{"formula": "monoclinic HfO2", "sg": "P21/c", "case": "interstitial Ru, net spin 2 μB at charge +4 and 1 μB at charge +3", "xc": "HISS", "remark": "an unsure charge correction; such values missed their lab check", "relaxation energy in charge state +4, from the equilibrium geometry of charge state +3 [eV]": 0.99, "mean number of phonons emitted (Huang–Rhys factor) on relaxing in charge state +4 from the charge +3 geometry": 23, "effective mode energy in charge state +4, one-dimensional +4/+3 configuration coordinate [meV]": 36, "relaxation energy in charge state +3, from the equilibrium geometry of charge state +4 [eV]": 1.04, "mean number of phonons emitted (Huang–Rhys factor) on relaxing in charge state +3 from the charge +4 geometry": 25, "effective mode energy in charge state +3, one-dimensional +4/+3 configuration coordinate [meV]": 36}